At the mBEEF level, Pd2La2Te (100) (P4/mbm) (11.7 Å thick layer) (remark: doubtful: it includes the strain energy of another functional's geometry) shows a surface energy per unit area of 0.88 J/m^2.

At the HSE level, an I substitutional on Br in NaBrF2 (P6_3/mmc) (substituted fraction x = 1/8) shows a theoretical widest band gap in the vicinity of the Fermi level of 2.429 eV and a theoretical occupied-unoccupied gap of 2.429 eV.